We ran HSE06 on an O vacancy with added H near the interface of orthorhombic Hf0.5Zr0.5O2(100) on amorphous SiO2 (in o-Hf0.5Zr0.5O2, 0.7 Å away from interface 1) (remark: one site in one model; the passivant doesn't stay bonded at the defect; its depth differs with its charge; this method missed its lab check) and found that its isotropic Zr-91 hyperfine coupling constant of the atom with the largest spin density, charge state +2 is -194.7 MHz.